At the r²SCAN+rVV10 level, a Cu(100)/ZnSiN$_2$(010) junction (remark: this method failed a lab check: work of separation) shows a separation work of 2.06 J/m^2.

According to DFT-r2SCAN, a Ni$_{16}$MgCa$_2$(10$\bar{1}$1) slab (R3m) has a surface formation energy of 1.75 J/m^2.